Calculated properties

[r2SCAN+rVV10] AgMg2InTe4 (silver magnesium indium telluride) (#121): average volume per atom = 33 Å³ per atom
[r²SCAN] La3Y2Ge3 (lanthanum yttrium germanide) (#193): average volume per atom = 28 Å³ per atom